First-principles data

- amorphous mixed oxide of indium, gallium and zinc in the atomic proportions 3:1:1, In atom (bonded to 6 O at 2.09 to 2.36 Å), quenched sample no. 5, free of defects: LAK on r2SCAN geometries (remark: such values missed their lab check, which had only other elements; a learned potential made the glass) ¹¹⁵In quadrupolar coupling constant C_Q -187 MHz
- In-Zn-O in the amorphous phase (In:Zn at. ratio 2:1), In atom (bonded to 6 O; 3.86 Å from the defect) at interstitial H (charge -1; as a hydroxyl; nearest metals Zn at 2.5 Å, Zn at 2.6 Å, In at 2.7 Å, In at 2.8 Å and In at 2.9 Å): LAK on r2SCAN geometries (remark: such values missed their lab check, which had only other elements; a learned potential made the glass; metals trap two of the electrons, and in HSE06 such forms are almost never as stable as charge +1; includes a lasting rearrangement of the glass) ¹¹⁵In quadrupolar coupling constant C_Q -195 MHz